TASK run on tetragonal Ti₂Pt₂GaSb in I-42d, (110)-oriented surface, film 4.3 angstroms in thickness finished: work function Φ = 3.83 eV
r2SCAN run on BaRhTeO₆, thin film exposing the (11-20) face, thickness ≈ 8 Å, indices referred to the ordered cell, S substituted for the outermost O finished: net spin moment = 0.04 μB/atom